Computed values

Compound, Symmetry, System, Functional, Remark, Highest zone-center phonon frequency [cm⁻¹], measured
MnFe5P, P4/mmm, -, r2SCAN meta-GGA, doubtful: it relaxed to a cell whose proportions differ from the given one's by over 8%; without LO-TO splitting, 377, -
monoclinic InAl2As2Bi, #6, -, r2SCAN meta-GGA, without LO-TO splitting, 348, -
trigonal Zr2SnSe3Te3, #156, -, rVV10, without LO-TO splitting, 222, -
monoclinic NiCo4Pd, #10, -, PET-OMat-S (machine-learned potential), without LO-TO splitting, 287, -
monoclinic VMoSb4, #8, -, r2SCAN meta-GGA, without LO-TO splitting, 277, -
tetragonal HfPtCu2, #123, -, BEEF-vdW, without LO-TO splitting, 175, -
monoclinic La4Se3SCl4, #6, (001) in-plane biaxial strain of -1.2%, r2SCAN meta-GGA, without LO-TO splitting, 247, -
CaGe, Cmcm, "+3% biaxial strain in the (001) plane, other dimensions held", HSE06 hybrid DFT, without LO-TO splitting, 211, -
rhombohedral BaRhSi2, #166, -, DFT (PBEsol), without LO-TO splitting, 318, -
trigonal GeSn2Te3, #164, -, PET-OMat-S (machine-learned potential), without LO-TO splitting, 141, -
monoclinic Ta2CuPdAl2, #12, -, r2SCAN meta-GGA, without LO-TO splitting, 497, -
PbGe5Si2, Pmm2, -, GFN1-xTB (tight binding), without LO-TO splitting, 315, -
rhombohedral Hg4CdSeTe4, #160, -, GAM, without LO-TO splitting, 135, -
cubic TiNiCoAl, #216, at p = 8 GPa, HSE06 hybrid DFT, without LO-TO splitting, 360, -
C15 TaV2, Fd-3m, +0.8% biaxial strain in the (111) plane, r2SCAN meta-GGA, without LO-TO splitting, 356, -
orthorhombic TiSi2C3, #44, -, r2SCAN meta-GGA, without LO-TO splitting, 800, -
BeO, I4/m, +4.5% biaxial strain in the (001) plane, r2SCAN meta-GGA, without LO-TO splitting, 963, "unstrained BeO (bromellite, P63mc): highest zone-centre phonon = 1097 cm⁻¹ (Raman)"
CdZrCu4, F-43m, -, DFT (PBEsol), without LO-TO splitting, 319, -
rhombohedral Cd5MgSSe5, #146, -, PET-MAD-S 1.6 (machine-learned potential), without LO-TO splitting, 282, -
monoclinic Cu2ZnSnSe3S, #8, -, r2SCAN meta-GGA, without LO-TO splitting, 309, -
chalcopyrite MgSnAs2, -, -, DFT (PBEsol), without LO-TO splitting, 284, -
triclinic CaZn2Al2Se6, #1, -, r2SCAN meta-GGA, without LO-TO splitting, 380, -
hexagonal ScAgGa, #187, "uniaxial [1-100] strain of +1.5%, laterally clamped", DFT (PBEsol), without LO-TO splitting, 210, -
rhombohedral CaCd2ZnSe4, #160, at p = 4 GPa, r2SCAN meta-GGA, without LO-TO splitting, 285, -